Calculated properties

[rev-vdW-DF2] reaction Ru(cymene)(tmm)* → Ru(CH2C(CH)CH2)(cymene)* + H* on Ru(0001) precovered with 7.5 O per nm², 1.59 nm² cell, cymene: p-cymene, tmm: trimethylenemethane (remark: this method missed its lab check on clean surfaces' barriers; any barrier to entering the layer is left out): E_a,app (from the gas-phase reactant) = -1.07 eV
[optB88-vdW//rev-vdW-DF2] dissociation of adsorbed CH₃CH₂I into adsorbed CH₂CH₂I and H on Ir(111) at an EtCp precoverage of 1.9 nm⁻², 1.61 nm² surface supercell (remark: the same calculation in rev-vdW-DF2 missed its lab check on clean surfaces' barriers; any barrier to entering the layer is left out; further bonds break past the saddle): E_a,app (from the gas-phase reactant) = -0.65 eV
[optB88-vdW//rev-vdW-DF2] reaction chd* → cyclo[CH2CHCHCHCHCH]* + H* on Rh(111) precovered with 1.3 hfac per nm², 1.57 nm² cell, chd: 1,3-cyclohexadiene, hfac: hexafluoroacetylacetonate (remark: the same calculation in rev-vdW-DF2 missed its lab check on clean surfaces' barriers; any barrier to entering the layer is left out): E_a,app (from the gas-phase reactant) = -2.27 eV
[rev-vdW-DF2] the reaction Mo(PhEt)2* → Mo(cyclo[C(CHCH3)CHCHCHCHCH])(PhEt)* + H* on Mo(321) precovered with 7.8 H per nm², 1.67 nm² cell, PhEt: ethylbenzene (remark: this method missed its lab check on clean surfaces' barriers; any barrier to entering the layer is left out): E_a,app (from the gas-phase reactant) = -4.43 eV
[r2SCAN+rVV10//rev-vdW-DF2] the reaction Ni(iPr-dad)2* → Ni(iPr-dad)* + iPr-dad* on Ni/Si-terminated NiSi(111) precovered with 2.6 H per nm², 1.54 nm² cell, iPr-dad: 1,4-diisopropyl-1,4-diazabutadiene (remark: the same calculation in rev-vdW-DF2 missed its lab check on clean surfaces' barriers; the layer rearranges into a higher form than its reference, and a lower one may exist; any barrier to entering the layer is left out; DFT didn't follow the whole path; the saddle is mainly another motion than the bond's breaking): E_a,app (from the gas-phase reactant) = -0.60 eV
[optB88-vdW//rev-vdW-DF2] HF(ad) → F(ad) + H(ad) on the Si-terminated C54-phase TiSi₂(111) slab pre-dosed with 15.4 F per nm², 1.36 nm² surface supercell (remark: the same calculation in rev-vdW-DF2 missed its lab check on clean surfaces' barriers; the layer has a lower arrangement that the search missed; the surface itself rearranges; counts from the reactant's rearranged layer; may include a further rebuilding of the surface): E_a,app (from the gas-phase reactant) = 0.23 eV, transition-state energy relative to that on the clean surface, both referenced to the gas phase = 0.17 eV
[optB88-vdW//rev-vdW-DF2] surface reaction AlI₃(ads) → AlI₂(ads) + I(ads) on Al/Rh-terminated RhAl(110) initially covered with 11.9 F adatoms per nm², 1.01 nm² surface supercell (remark: the same calculation in rev-vdW-DF2 missed its lab check on clean surfaces' barriers; the layer has a lower arrangement that the search missed; the saddle has no imaginary mode on a rigid slab; the surface itself rearranges; counts from the reactant's rearranged layer; may include a further rebuilding of the surface; any barrier to entering the layer is left out): E_a,app (from the gas-phase reactant) = -2.54 eV
[rev-vdW-DF2] reaction Mo(C6H6)2* → Mo(cyclo[CCHCHCHCHCH])(C6H6)* + H* on Si-terminated tetragonal MoSi2(112) precovered with 1.2 C6H6 per nm², 1.65 nm² surface supercell (remark: this method missed its lab check on clean surfaces' barriers): E_a,app (from the gas-phase reactant) = 0.13 eV